When the reaction Al* + TMEDA(g) → Al(TMEDA)* (TMEDA = tetramethylethylenediamine) at a top Al atom (originally bonded to 5 F) on (11-20)-oriented α-AlF3 (simulation cell with a 1.39 nm² cross-section parallel to the surface) is calculated with rev-vdW-DF2//r2SCAN+rVV10 (remark: not checked against measurements), the reaction energy of the ligand's uptake is -2.68 eV.
When the reaction Hf(OiPr)3* + Cl* + iPrOH(g) → Hf(OiPr)4* + HCl(g) at a top Hf atom (originally bonded to 4 O and 3 Cl) on Cl-terminated m-HfO2(-111) (9.2 Cl nm⁻²) (simulation cell with a 1.31 nm² cross-section parallel to the surface) is calculated with ωB97M-V//r2SCAN+rVV10 (remark: not checked against measurements; a state may be metastable; includes the strain of a crowded layer; may include a rearrangement of the surface), the reaction energy of the ligand's uptake is 0.64 eV.
When the reaction Cu(OH)* + Cl* + H2O(g) → Cu(OH)2* + HCl(g) at a top Cu atom (originally bonded to 4 Cl) on (001) CuCl2 surface (simulation cell with a 1.67 nm² cross-section parallel to the surface) is calculated with RPBE//r2SCAN+rVV10 (remark: not checked against measurements; a lower magnetic state may exist; its electronic state is in doubt), the reaction energy of the ligand's uptake is 0.39 eV.
When the reaction FeCl2* + F* + SiCl4(g) → FeCl3* + SiFCl3(g) at a top Fe atom (originally bonded to 5 F) on FeF3(01-12) at its fivefold site (simulation cell with a 1.33 nm² cross-section parallel to the surface) is calculated with RPBE//r2SCAN+rVV10 (remark: not checked against measurements; a state may be metastable), the reaction energy of the ligand's uptake is -0.38 eV.
We ran RPBE//r2SCAN+rVV10 on the reaction Ni* + Cl* + HNMe2(g) → Ni(NMe2)* + HCl(g) at the added Ni atom (originally bonded to 4 Cl) on NiCl2(10-14) slab with one more NiCl2 unit (simulation cell with a 1.44 nm² cross-section parallel to the surface) (remark: not checked against measurements; its electronic state is in doubt) and found that its reaction energy of the ligand's uptake is 0.66 eV.
When the reaction Pb* + pyridine(g) → Pb(py)* (py = pyridine) at a top Pb atom (originally bonded to 7 F) on (111) face of β-PbF2 (simulation cell with a 1.35 nm² cross-section parallel to the surface) is calculated with r2SCAN+rVV10 (remark: not checked against measurements), the reaction energy of the ligand's uptake is -0.64 eV.
We ran ωB97M-V//r2SCAN+rVV10 on the reaction Si(OCH3)2* + CH3OH(g) → Si(OCH3)3* + H* (on O) at a top Si atom (originally bonded to 4 O) on amorphous SiO2 with 1.4 free OH groups per square nanometre (simulation cell with a 1.45 nm² cross-section parallel to the surface) (remark: not checked against measurements; a state may be metastable; another Si also takes a fifth neighbour, which the equation doesn't show; one patch of a glass that a learned potential made; the site is in a strained three-membered ring; the surface is metastable, as it has a lower form) and found that its reaction energy of the ligand's uptake is -0.93 eV.
We ran HSE06-D3(BJ)//r2SCAN+rVV10 on the reaction Ga* + Cl* + Hacnac(g) → Ga(acnac)* + HCl(g) (acnac = 4-iminopent-2-en-2-olate) at a top Ga atom (originally bonded to 3 N and 2 Cl) on (0001) surface of GaN with an Cl : top-Ga ratio of 3 : 4 (simulation cell with a 1.05 nm² cross-section parallel to the surface) (remark: not checked against measurements; the polar slab has an unscreened field) and found that its reaction energy of the ligand's uptake is -0.10 eV.
We ran ωB97M-V//r2SCAN+rVV10 on the reaction La* + NMe3(g) → La(NMe3)* at a top La atom (originally bonded to 8 Cl) on (10-10) LaCl3 surface (simulation cell with a 1.96 nm² cross-section parallel to the surface) (remark: not checked against measurements) and found that its reaction energy of the ligand's uptake is -1.11 eV.
We ran rev-vdW-DF2//r2SCAN+rVV10 on the reaction HfH* + F* + SiH4(g) → HfH2* + SiH3F(g) at a top Hf atom (originally bonded to 6 F) on (-111) HfF4 surface (simulation cell with a 1.78 nm² cross-section parallel to the surface) (remark: not checked against measurements) and found that its reaction energy of the ligand's uptake is 0.99 eV.
We ran RPBE//r2SCAN+rVV10 on the reaction Cd(NMe2)* + F* + Ga(NMe2)3(g) → Cd(NMe2)2* + GaF(NMe2)2(g) at a top Cd atom (originally bonded to 7 F) on (111) CdF2 surface (simulation cell with a 1.50 nm² cross-section parallel to the surface) (remark: not checked against measurements; a state may be metastable) and found that its reaction energy of the ligand's uptake is 0.70 eV.
We ran r2SCAN+rVV10 on the reaction Ti(dmae)* + Hdmae(g) → Ti(dmae)2* + H* (on O) (dmae = 2-dimethylaminoethoxide) at a top Ti atom (originally bonded to 5 O) on bare anatase TiO2(101) (1.55 nm² cell) (remark: not checked against measurements; crowded by its periodic images) and found that its reaction energy of the ligand's uptake is -1.52 eV.
We ran ωB97M-V//r2SCAN+rVV10 on the reaction Ga* + F* + Hdmae(g) → Ga(dmae)* + HF(g) (dmae = 2-dimethylaminoethoxide) at a top Ga atom (originally bonded to 5 F) on GaF3(01-12) at its fivefold site (simulation cell with a 2.01 nm² cross-section parallel to the surface) (remark: not checked against measurements) and found that its reaction energy of the ligand's uptake is -1.58 eV.
When the reaction Hf(Me2amd)* + F* + H(Me2amd)(g) → Hf(Me2amd)2* + HF(g) (Me2amd = N,N'-dimethylacetamidinate) at a top Hf atom (originally bonded to 6 F; already out on the surface, 6.3 Å from its lattice site) on fluorinated monoclinic HfO2(-111), with 18.3 F per nm² (in a rebuilt form of the surface, 1.31 nm² cell) is calculated with ωB97M-V//r2SCAN+rVV10 (remark: not checked against measurements; includes a rearrangement of the surface; the surface has many rebuilt forms, and lower ones may exist; the surface is metastable, as it has a lower form), the reaction energy of the ligand's uptake is -0.89 eV.
We ran rev-vdW-DF2//r2SCAN+rVV10 on the reaction Hf* + F* + HNMe2(g) → Hf(NMe2)* + HF(g) at a top Hf atom (originally bonded to 6 F) on amorphous-phase HfOF2 (simulation cell with a 1.39 nm² cross-section parallel to the surface) (remark: not checked against measurements; one site of one small amorphous model) and found that its reaction energy of the ligand's uptake is 0.86 eV.
When the reaction Cr(hfac)* + F* + Hhfac(g) → Cr(hfac)2* + HF(g) at a top Cr atom (originally bonded to 5 F) on CrF3(01-12) at its fivefold site (simulation cell with a 1.27 nm² cross-section parallel to the surface) is calculated with rev-vdW-DF2//r2SCAN+rVV10 (remark: not checked against measurements; a state may be metastable; its electronic state is in doubt), the reaction energy of the ligand's uptake is 0.45 eV.
When the reaction Sc(HCOO)* + F* + HCOOH(g) → Sc(HCOO)2* + HF(g) at a top Sc atom (originally bonded to 6 F) on ScF3(100) at its sixfold site (1.62 nm² cell) is calculated with RPBE//r2SCAN+rVV10 (remark: not checked against measurements), the reaction energy of the ligand's uptake is 0.64 eV.
When the reaction Sr* + PEt3(g) → Sr(PEt3)* at a top Sr atom (originally bonded to 7 F) on (111) SrF2 surface (simulation cell with a 1.29 nm² cross-section parallel to the surface) is calculated with HSE06-D3(BJ)//r2SCAN+rVV10 (remark: not checked against measurements), the reaction energy of the ligand's uptake is -0.97 eV.
We ran rev-vdW-DF2//r2SCAN+rVV10 on the reaction Sn* + DME(g) → Sn(DME)* (DME = 1,2-dimethoxyethane) at a top Sn atom (originally bonded to 5 O and 1 F) on fluorinated rutile SnO2(110) surface with F coverage of 9.3 nm⁻² (simulation cell with a 1.29 nm² cross-section parallel to the surface) (remark: not checked against measurements; a state may be metastable; sensitive to the slab's thickness) and found that its reaction energy of the ligand's uptake is 0.76 eV.
We ran RPBE//r2SCAN+rVV10 on the reaction Hf(Me2amd)2* + F* + H(Me2amd)(g) → Hf(Me2amd)3* + HF(g) (Me2amd = N,N'-dimethylacetamidinate) at a top Hf atom (originally bonded to 6 F) on amorphous HfF4 (1.39 nm² cell) (remark: not checked against measurements; a state may be metastable; one site of one small amorphous model) and found that its reaction energy of the ligand's uptake is 0.67 eV.
When the reaction ZrBr* + F* + HBr(g) → ZrBr2* + HF(g) at a top Zr atom (originally bonded to 6 F) on amorphous-phase ZrF4 (simulation cell with a 1.39 nm² cross-section parallel to the surface) is calculated with rev-vdW-DF2//r2SCAN+rVV10 (remark: not checked against measurements; one site of one small amorphous model), the reaction energy of the ligand's uptake is 0.63 eV.
We ran HSE06-D3(BJ)//r2SCAN+rVV10 on the reaction In(dmae)2* + F* + Hdmae(g) → In(dmae)3* + HF(g) (dmae = 2-dimethylaminoethoxide) at a top In atom (originally bonded to 3 O and 3 F) on fluorinated bixbyite In2O3(111), with 3.4 F per nm² (1.78 nm² cell) (remark: not checked against measurements; a state may be metastable; crowded by its periodic images) and found that its reaction energy of the ligand's uptake is 0.05 eV.
When the reaction AlCl3(py)* + pyridine(g) → AlCl3(py)2* (py = pyridine) at a top Al atom (originally bonded to 3 O) on clean (0001)-oriented α-Al2O3 slab (simulation cell with a 1.37 nm² cross-section parallel to the surface) is calculated with HSE06-D3(BJ)//r2SCAN+rVV10 (remark: not checked against measurements; a state may be metastable; crowded by its periodic images), the reaction energy of the ligand's uptake is -0.82 eV.
When the reaction Sn(C2H5)3* + F* + C2H6(g) → Sn(C2H5)4* + HF(g) at a top Sn atom (originally bonded to 6 F) on (001) SnF4 surface (simulation cell with a 1.65 nm² cross-section parallel to the surface) is calculated with r2SCAN+rVV10 (remark: not checked against measurements; a ligand is more a radical than an anion; a state is an ion pair, not a neutral adsorbed molecule; a state may be metastable; its electronic state is in doubt), the reaction energy of the ligand's uptake is 2.93 eV.